First-principles data

Compound	Symmetry	Theory	Electrons per atom (filled shells, Sn 5p)	Band centre from the Fermi level (filled shells, Sn 5p) [eV]
Au2AlSn	R-3m, rhombohedral	DFT-r2SCAN	2.6	-3.72